Calculated properties

HfCu2Al (P63/mmc), (10-10) slab, 10.8 Å film | PET-OMat-S (machine-learned potential) | surface energy 2.14 J/m2
LaPtPdAl2 (P4/nmm), (100) slab, 6.5 Å film | HSE (remark: doubtful: it includes the strain energy of another functional's geometry) | surface energy 1.29 J/m2
SrAg2Te2 (C2/c) | optPBE-vdW | hole mass (harmonic mean over directions) 0.383 m_e
SnGe5 (Pmm2), neutral Ge vacancy (site 7 of 7), 24-atom cell, Sn-rich | GGA-PBEsol | formation energy 2.02 eV
Ir3Pt (P4/mmm), V_Ir^{×} defect (next to 12 Ir), 48-atom cell | GGA-PBEsol | density of states within about 0.4 eV of the Fermi level 1.080 states/eV per atom
Pd6MgIn (Cmmm) | LAK | density of states within about 0.4 eV of the Fermi level 0.640 states/eV per atom
La2Au6Al (P-3m1), Au_La^{×} defect, 27-atom cell, from the pure elements | r²SCAN | formation energy 3.41 eV
MgSc6SnN8 (P-42m), V_N^{×} defect (next to 1 Mg and 3 Sc), 32-atom cell | r²SCAN+rVV10 | net spin moment of the cell 1 μB | largest spin moment on one atom 0.062 μB